First-principles data

Crystal & Space group & Case & Functional & Remark & Result \\
\hline
VPbS2 & P63/mmc & ε_biax = -2% in the (11-20) plane & DFT-PBEsol & doubtful & DOS within ~0.2 eV of EF 0.302 states/eV per atom \\
SiGeN2O & Cc & -1% uniaxial strain along [100] & DFT-PBE & - & electron band mass 0.43 mₑ \\